First-principles data

Task: estimate the LAK on r²SCAN geometries result for a Ga atom (bonded to 4 O at 1.82 to 1.87 Å) (the higher in coupling of 2 such) in amorphous InGaZnO4 with a low mass density of 5.53 g cm⁻³ (non-defective cell, melt-quench realization 2) (remark: such values missed their lab check; a learned potential made the glass).
Answer: NQCC C_Q for Ga-71 -12.2 MHz

Q: What does LAK on r²SCAN geometries give for a Ga atom (neighbours O at 1.89, 1.92, 2.01 and 2.07 Å; H at 1.57 Å; nearest metal Ga at 2.92 Å; 1.57 Å from the defect) at an O vacancy holding one H (charge -1; as H on metal; the missing O was bonded to 3 Ga; nearest metals Ga at 1.7 Å, Ga at 1.9 Å, Ga at 2.2 Å, Ga at 2.7 Å and Ga at 3.2 Å) in Ga2O3 in the amorphous state (remark: such values missed their lab check; a learned potential made the glass; metals trap two of the electrons, and in HSE06 such forms are almost never as stable as charge +1)?
A: The NQCC C_Q for Ga-71 is -26.5 MHz and the asymmetry parameter of the nuclear quadrupole interaction is 0.25.

Task: estimate the HSE06 on r²SCAN geometries result for a Ga atom (bonded to 5 O; 3.21 Å from the defect) at an O vacancy holding two H (charge +2; as one H on metal and a hydroxyl; the missing O was bonded to 1 In and 2 Ga; nearest metals In at 2.0 Å, Ga at 2.2 Å, Ga at 2.2 Å, Ga at 3.2 Å and In at 3.3 Å) in amorphous In-Ga-O with In:Ga = 1:1 (remark: such values missed their lab check; a learned potential made the glass; the structure isn't a minimum in HSE06).
Answer: NQCC C_Q for Ga-71 16.2 MHz

Q: What does LAK on r²SCAN geometries give for a Ga atom (bonded to 5 O; 3.17 Å from the defect) at an O vacancy holding one H (charge -1; as H on metal; the missing O was bonded to 3 Ga; nearest metals Ga at 1.6 Å, Ga at 1.8 Å, Ga at 2.1 Å, Ga at 3.4 Å and Ga at 3.6 Å) in amorphous indium gallium zinc oxide with an atomic ratio of In:Ga:Zn = 1:3:2 (remark: such values missed their lab check; a learned potential made the glass; metals trap two of the electrons, and in HSE06 such forms are almost never as stable as charge +1)?
A: The NQCC C_Q for Ga-71 is -24.9 MHz.

Task: estimate the LAK on r²SCAN geometries result for a Ga atom (bonded to 4 O at 1.84 to 1.89 Å) (the lower in coupling of 2 such) in amorphous indium gallium zinc oxide with an atomic ratio of In:Ga:Zn = 2:2:1 (non-defective cell, melt-quench realization 4) (remark: such values missed their lab check; a learned potential made the glass; the sign means little, as η is near 1).
Answer: NQCC C_Q for Ga-71 -17.1 MHz

Q: What does r2SCAN meta-GGA give for a Ga atom (bonded to 4 O; 3.42 Å from the defect) at interstitial H (charge -1; as H on metal; nearest metals Zn at 1.7 Å, Zn at 1.8 Å, Zn at 2.7 Å, Zn at 3.1 Å and Zn at 3.2 Å) in amorphous indium gallium zinc oxide with an atomic ratio of In:Ga:Zn = 5:1:6 (remark: such values missed their lab check; a learned potential made the glass; usually not the lowest form at this charge)?
A: The NQCC C_Q for Ga-71 is -10.3 MHz and the asymmetry parameter of the nuclear quadrupole interaction is 0.10.

Q: What does HSE06 on r²SCAN geometries give for a Ga atom (bonded to 5 O at 1.85 to 2.07 Å) in amorphous In-Ga oxide (In:Ga = 3:1) (defect-free, quenched sample 1) (remark: such values missed their lab check; a learned potential made the glass)?
A: The NQCC C_Q for Ga-71 is -17.2 MHz.

Q: What does r2SCAN meta-GGA give for a Ga atom (bonded to 4 O; 3.99 Å from the defect) at an O vacancy holding one H (charge -1; as H on metal; the missing O was bonded to 1 Ga and 2 Zn; nearest metals Ga at 1.9 Å, Zn at 2.0 Å, Zn at 2.5 Å, Zn at 3.5 Å and Zn at 3.6 Å) in amorphous indium gallium zinc oxide with an atomic ratio of In:Ga:Zn = 1:1:4 (remark: such values missed their lab check; a learned potential made the glass; metals trap two of the electrons, and in HSE06 such forms are almost never as stable as charge +1; includes a lasting rearrangement of the glass)?
A: The NQCC C_Q for Ga-71 is 10.0 MHz and the asymmetry parameter of the nuclear quadrupole interaction is 0.45.

Q: What does HSE06 on r²SCAN geometries give for a Ga atom (bonded to 4 O at 1.79 to 1.88 Å) (the lower in coupling of 2 such) in amorphous In-Ga-Zn oxide (In:Ga:Zn = 2:3:1) (defect-free, quenched sample 2) (remark: such values missed their lab check; a learned potential made the glass)?
A: The NQCC C_Q for Ga-71 is -24.3 MHz.